Pd2Zn (Pnma), neutral Pd-on-Zn antisite, 24-atom cell, Pd-rich by DFT-PBEsol (remark: doubtful: it includes the strain energy of another functional's geometry) → E_f 0.17 eV
TiSi (No. 65), V_Ti^0 defect, 32-atom cell, Si-rich growth conditions by RPBE → E_f 0.59 eV
LiRhAl2 (No. 139), Al_Li^0 defect, in-plane strain: +2% biaxial, plane: (001), cell size: 32 atoms, μi = μi(pure element) by PET-OMat-S (machine-learned potential) → E_f 0.79 eV
ordered Cd0.25Zn0.75S (No. 156), V_Cd^0 defect, 32-site supercell, all Δμ = 0 relative to the elemental phases by DFT-PBE (remark: doubtful: it includes the strain energy of another functional's geometry) → E_f 2.98 eV
ordered KTa0.5Nb0.5O3 (No. 225), V_O^0 defect, 30-site supercell, all Δμ = 0 relative to the elemental phases by DFT-PBE (remark: doubtful: it includes the strain energy of another functional's geometry) → E_f 5.70 eV
LiAlH4 (No. 35), V_H^0 defect (site 1 of 2), in-plane strain: +0.75% biaxial, plane: (110), cell size: 48 atoms, μi = μi(pure element) by vdW-DF (remark: doubtful: it includes the strain energy of another functional's geometry) → E_f 1.99 eV
Ge2Si (No. 31), V_Si^0 defect (site 1 of 2), 24-atom cell, Ge-rich growth conditions by DFT-r2SCAN (remark: doubtful) → E_f 2.84 eV
ScHfFe4 (No. 216), V_Fe^0 defect, 24-site supercell, all Δμ = 0 relative to the elemental phases by MACE-MPA-0 (machine-learned potential) → E_f 2.47 eV
Pb3S2Se (No. 164), S_Se^0 defect, 36-site supercell, all Δμ = 0 relative to the elemental phases by SevenNet-0 (machine-learned potential) → E_f 0.07 eV
K2CaC2O6 (No. 12), V_O^0 defect, 33-site supercell, all Δμ = 0 relative to the elemental phases by MACE-MPA-0+D3(BJ) (machine-learned potential) → E_f 5.38 eV
TaNb2N3 (No. 187), Nb_Ta^0 defect, 24-site supercell, all Δμ = 0 relative to the elemental phases by PET-MAD-S 1.6 (machine-learned potential) → E_f -0.05 eV
ordered Ge0.2Si0.8 (No. 160), V_Si^0 defect (site 4 of 8), 40-atom cell, Ge-rich growth conditions by DFT-PBEsol (remark: doubtful) → E_f 3.11 eV
SrSnMoO6 (No. 149), Sn_i^0 defect, 27-site supercell, all Δμ = 0 relative to the elemental phases by DFT-PBEsol → E_f 1.46 eV
Ga2NP (No. 156), N_i^0 defect, 36-site supercell, all Δμ = 0 relative to the elemental phases by DFT (LDA) (remark: doubtful: it includes the strain energy of another functional's geometry) → E_f 1.79 eV
ordered Ga0.5In0.5As0.5Sb0.5 (No. 156), V_Ga^0 defect (next to 4 As), 36-site supercell, all Δμ = 0 relative to the elemental phases by DFT-PBE → E_f 2.79 eV
ordered In0.5Ga0.5As (No. 160), In_Ga^0 defect (site 1 of 2), 32-site supercell, all Δμ = 0 relative to the elemental phases by MACE-MPA-0 (machine-learned potential) → E_f 0.17 eV
MgY (No. 187), C_i^0 defect, 24-atom cell, Mg-rich growth conditions by MS2 (remark: doubtful: it includes the strain energy of another functional's geometry) → E_f -0.72 eV
PtPdSi (No. 157), V_Pd^0 defect, 27-site supercell, all Δμ = 0 relative to the elemental phases by DFT-PBE → E_f 1.17 eV
rock salt PbTe (No. 225), V_Te^0 defect, 32-atom cell, Te-rich growth conditions by DFT-PBE (remark: doubtful: it includes the strain energy of another functional's geometry) → E_f 1.87 eV
TeSe5 (No. 1), V_Se^0 defect (site 5 of 5), 30-atom cell, Te-rich growth conditions by DFT-r2SCAN (remark: doubtful: it includes the strain energy of another functional's geometry) → E_f 0.89 eV
ordered Sr0.5Ca0.5TiO3 (No. 121), V_O^0 defect (site 2 of 2), 40-site supercell, all Δμ = 0 relative to the elemental phases by DFT-r2SCAN (remark: doubtful: it includes the strain energy of another functional's geometry) → E_f 5.90 eV
Cd2SSe (R3m), neutral S vacancy (site 1 of 2), 32-atom cell, from the pure elements by DFT-PBEsol → E_f 2.74 eV
Sr2CrVO6 (No. 225), B_i^0 defect, 40-site supercell, all Δμ = 0 relative to the elemental phases by DFT-PBE (remark: doubtful) → E_f 0.70 eV
Ge3Si3N8 (R3), neutral Si interstitial, 28-atom cell, from the pure elements by DFT-PBE (remark: doubtful: it includes the strain energy of another functional's geometry) → E_f 6.78 eV